Computed values

r²SCAN predicts that an O atom (neighbours Zn at 1.87 Å (which has 2 O), Zn at 1.92 Å (4 O), In at 2.11 Å (6 O); 3.26 Å from the defect) at an O vacancy holding one H (charge 0; as H on metal; the missing O was bonded to 1 In and 2 Zn; nearest metals Zn at 1.8 Å, Zn at 1.9 Å, In at 2.7 Å, Zn at 3.2 Å and Zn at 3.7 Å) in In-Zn-O in the amorphous phase (In:Zn at. ratio 1:1) (remark: not checked against measurements; a learned potential made the glass; this form is never the stable one in HSE06) has an isotropic ¹⁷O hyperfine coupling of -19.4 MHz, a principal ¹⁷O hyperfine value (smallest in size) of -11.3 MHz, a principal ¹⁷O hyperfine value (middle in size) of -11.3 MHz and a principal ¹⁷O hyperfine value (largest in size) of -35.6 MHz.
r²SCAN predicts that an O atom (neighbours Ga at 1.98 Å (which has 5 O), Zn at 1.98 Å (4 O), Zn at 2.01 Å (4 O), In at 2.31 Å (5 O); 2.42 Å from the defect) at an O vacancy with one H 4.3 Å away (charge 0; as H on metal; the missing O was bonded to 3 Ga; the metals nearest to the vacant site are Ga at 1.7 Å, Zn at 2.0 Å, In at 2.1 Å, Ga at 3.1 Å and Zn at 3.4 Å) in amorphous InGaZnO_x (In/Ga/Zn molar ratio 1/4/1) (remark: not checked against measurements; a learned potential made the glass; this form is never the stable one in HSE06) has an isotropic ¹⁷O hyperfine coupling of -36.0 MHz, a principal ¹⁷O hyperfine value (smallest in size) of -27.1 MHz, a principal ¹⁷O hyperfine value (middle in size) of -27.4 MHz and a principal ¹⁷O hyperfine value (largest in size) of -53.5 MHz.
LAK on r2SCAN geometries gives an O atom (neighbours Ga at 1.86 Å (which has 5 O), Ga at 1.87 Å (4 O), Ga at 1.88 Å (3 O); 2.85 Å from the defect) at an O vacancy (charge +1; the missing O was bonded to 3 Ga; nearest metals Ga at 1.6 Å, Ga at 2.1 Å, Ga at 2.2 Å, Ga at 3.1 Å and Zn at 3.3 Å) in amorphous Ga-Zn oxide (Ga:Zn = 2:1) (remark: not checked against measurements; a learned potential made the glass; this form is never the stable one in HSE06) an isotropic ¹⁷O hyperfine coupling of -54.8 MHz, a principal ¹⁷O hyperfine value (smallest in size) of -43.9 MHz, a principal ¹⁷O hyperfine value (middle in size) of -44.3 MHz and a principal ¹⁷O hyperfine value (largest in size) of -76.3 MHz.
r²SCAN gives an O atom (neighbours Ga at 1.95 Å (which has 5 O), Ga at 2.11 Å (4 O), In at 2.18 Å (4 O), In at 2.32 Å (6 O); 2.69 Å from the defect) at an O vacancy with one H 3.1 Å away (charge 0; as H on metal; the missing O was bonded to 1 In and 2 Ga; the metals nearest to the vacant site are Ga at 1.9 Å, Ga at 2.2 Å, In at 2.2 Å, Ga at 2.6 Å and Ga at 3.5 Å) in In-Ga-O in the amorphous phase (In:Ga at. ratio 1:1) (remark: not checked against measurements; a learned potential made the glass; it may ionize in a larger cell; this form is never the stable one in HSE06) an isotropic ¹⁷O hyperfine coupling of -124 MHz, a principal ¹⁷O hyperfine value (smallest in size) of -107 MHz, a principal ¹⁷O hyperfine value (middle in size) of -108 MHz and a principal ¹⁷O hyperfine value (largest in size) of -157 MHz.
LAK on r2SCAN geometries gives an O atom (neighbours In at 2.04 Å (which has 5 O), In at 2.13 Å (5 O), In at 2.30 Å (6 O); 3.77 Å from the defect) at an O vacancy holding one H (charge 0; as H on metal; the missing O was bonded to 3 In; nearest metals Ga at 2.0 Å, In at 2.3 Å, In at 2.3 Å, In at 2.6 Å and In at 3.7 Å) in amorphous In-Ga-Zn oxide (In:Ga:Zn = 4:1:1) (remark: not checked against measurements; a learned potential made the glass; the structure isn't a minimum in HSE06; it may ionize in a larger cell; this form is never the stable one in HSE06) an isotropic ¹⁷O hyperfine coupling of -55.5 MHz, a principal ¹⁷O hyperfine value (smallest in size) of -41.3 MHz, a principal ¹⁷O hyperfine value (middle in size) of -42.0 MHz and a principal ¹⁷O hyperfine value (largest in size) of -83.3 MHz.
LAK on r2SCAN geometries gives an O atom (neighbours Ga at 1.82 Å (which has 3 O), Ga at 1.88 Å (4 O), Ga at 2.00 Å (5 O); 1.69 Å from the defect) at an O vacancy holding one H (charge 0; as H on metal; the missing O was bonded to 3 Ga; nearest metals Ga at 1.9 Å, Ga at 1.9 Å, Ga at 2.5 Å, Ga at 3.3 Å and Ga at 3.5 Å) in In-Ga-O in the amorphous phase (In:Ga at. ratio 1:5) (remark: not checked against measurements; a learned potential made the glass; this form is never the stable one in HSE06) an isotropic ¹⁷O hyperfine coupling of -76.0 MHz, a principal ¹⁷O hyperfine value (smallest in size) of -60.0 MHz, a principal ¹⁷O hyperfine value (middle in size) of -61.0 MHz and a principal ¹⁷O hyperfine value (largest in size) of -107 MHz.
HSE06 on r2SCAN geometries predicts that an O atom (neighbours Zn at 1.96 Å (which has 4 O), Zn at 2.13 Å (4 O), In at 2.17 Å (5 O), In at 2.30 Å (4 O); 2.91 Å from the defect) at an O vacancy with one H 2.4 Å away (charge 0; as H on metal; the missing O was bonded to 2 In and 2 Zn; the metals nearest to the vacant site are In at 1.8 Å, In at 2.0 Å, In at 2.5 Å, Zn at 2.5 Å and Zn at 2.8 Å) in amorphous InGaZnO_x (In/Ga/Zn molar ratio 5/1/6) (remark: not checked against measurements; a learned potential made the glass; it may ionize in a larger cell; this form is never the stable one in HSE06) has an isotropic ¹⁷O hyperfine coupling of -64.7 MHz, a principal ¹⁷O hyperfine value (smallest in size) of -54.5 MHz, a principal ¹⁷O hyperfine value (middle in size) of -54.7 MHz and a principal ¹⁷O hyperfine value (largest in size) of -84.8 MHz.